{"compound": "monoclinic MnRh3Ga2", "space_group": "P2/m, monoclinic", "method": "SevenNet-l3i5 (machine-learned potential)", "remark": "doubtful: it relaxed to a cell whose proportions differ from the given one's by over 8%", "average volume per atom [Å³/atom]": 14.0}
{"compound": "Ag3AuO4", "space_group": "P-1", "method": "r²SCAN", "average volume per atom [Å³/atom]": 14.9}
{"compound": "monoclinic Pd2Au", "space_group": "C2/c, monoclinic", "method": "PET-MAD-S 1.6 (machine-learned potential)", "average volume per atom [Å³/atom]": 16.0}
{"compound": "monoclinic SnGeSb3O10", "space_group": "C2, monoclinic", "method": "r²SCAN", "average volume per atom [Å³/atom]": 12.7}
{"compound": "orthorhombic CsAc2F7", "space_group": "Cmmm, orthorhombic", "method": "r²SCAN", "average volume per atom [Å³/atom]": 23.3}
{"compound": "monoclinic Ra2Mg2SbPH2", "space_group": "Pm, monoclinic", "method": "HSE06", "average volume per atom [Å³/atom]": 24.9}
{"compound": "GdCd2", "space_group": "P6/mmm", "method": "PBEsol", "average volume per atom [Å³/atom]": 23.6}
{"compound": "trigonal Ge2Bi2S5", "space_group": "P-3m1, trigonal", "method": "rVV10", "average volume per atom [Å³/atom]": 24.3}
{"compound": "monoclinic NdSc3O8", "space_group": "Cm, monoclinic", "method": "PBEsol+U", "average volume per atom [Å³/atom]": 11.4}
{"compound": "Zr2C", "space_group": "P-3m1", "method": "MACE-MPA-0 (machine-learned potential)", "average volume per atom [Å³/atom]": 17.3}
{"compound": "monoclinic BaAgZn2Ga", "space_group": "C2, monoclinic", "method": "PET-MAD-S 1.6 (machine-learned potential)", "remark": "doubtful", "average volume per atom [Å³/atom]": 22.5}
{"compound": "triclinic Pd8GaTe2", "space_group": "P-1, triclinic", "method": "r²SCAN", "average volume per atom [Å³/atom]": 16.6}